H2BPO5 [P1], scheme: MBD, parts: layers by HSE06+MBD (on r²SCAN+D4's structures) → exfoliation energy from HSE06 with many-body dispersion 48.9 meV/Å²